Q: What does HSE12 give for Ba2Mg2PbGe in Imma?
A: The electronic density of states near the Fermi level (within about 0.4 eV) is 0.073 states/eV per atom and the ΔE_mix vs. P4/nmm BaMgPb and P4/nmm BaMgGe is 16.07 meV per atom.

Task: estimate the DFT (PBEsol) result for the (11-20) surface plane of ordered InP0.5As0.5 in P-6m2 (5.8 Å thick layer).
Answer: specific surface energy 0.62 J/m^2

Q: What does rMS-RPBEl give for a neutral O interstitial in RaHfO3 in Pm-3m (supercell of 35 atoms)?
A: The computed energy separation between the highest filled and lowest empty states is 1.724 eV.

Task: estimate the DFT (r2SCAN) result for a neutral Te vacancy (site 3 of 8) in Mo2RuTe4 in P1 (28-atom cell, from the pure elements).
Answer: E_f 2.22 eV

Task: estimate the DFT (r2SCAN) result for Ca6SeTe5 in C2/m.
Answer: E_form -1.98 eV atom⁻¹

Q: What does HISS give for Sr2ScBiO6 in P21/c?
A: The computed largest gap near E_F is 4.919 eV and the computed energy separation between the highest filled and lowest empty states is 4.919 eV.

Task: estimate the DFT (PBEsol) result for LaGa3Al4O12 in Cm.
Answer: E_form -2.57 eV atom⁻¹

Task: estimate the DFT (r2SCAN) result for the (1 0 1) surface plane of Mg4AlSn in P4/mmm (15.4 Å thick layer).
Answer: specific surface energy 0.59 J/m^2

Q: What does hybrid DFT (HSE06) give for a neutral Ga antisite on the Mg site in MgZnGa4O8 in R3m (supercell of 56 atoms)?
A: The computed largest gap near E_F is 3.775 eV and the computed energy separation between the highest filled and lowest empty states is 0.000 eV.
In the lab, undoped Zn0.5Mg0.5Ga2O4 (alloy, spinel, Fd-3m) shows an optical gap of 4.75 eV (single crystal, optical absorption).

Task: estimate the DFT (r2SCAN) result for Cd on the Ga site (9-fold site) in CaAg6Ga4 in P-6m2 (1 in every 12 substituted).
Answer: electronic density of states near the Fermi level (within about 0.4 eV) 0.345 states/eV per atom

Q: What does DFT (r2SCAN) give for S on the As site (site 2 of 3) in ordered AlP0.25As0.75 in P3m1 (1 in every 12 substituted)?
A: The lattice parameter along the a axis is 3.972 angstrom, the lattice parameter c is 12.97 angstrom, the avg. dopant–NN distance (4 neighbors) is 2.453 angstrom and the atomic volume change ΔΩ/Ω_0 is -0.639 %.

Task: estimate the optB88-vdW result for a (001) film of WAl (about 12 Å thick ({100} on the underlying cubic axes)).
Answer: electronic density of states near the Fermi level (within about 0.2 eV) 0.200 states/eV per atom